Formula	Space group	System	Method	Mean atomic volume [Å³ per atom]
ZrPtSi2	Pmn21	+3% (001) biaxial strain	GGA-PBEsol	16.0